Simulation summary

When electrons in AgZnF3 [Pm-3m] is calculated with HSE06 + SOC, the peak relaxation-time-normalized power factor at 300 K is 2.8 ×10¹⁰ W/(m K² s), the peak relaxation-time-normalized power factor at 600 K is 7.9 ×10¹⁰ W/(m K² s) and the peak relaxation-time-normalized power factor at 900 K is 14 ×10¹⁰ W/(m K² s).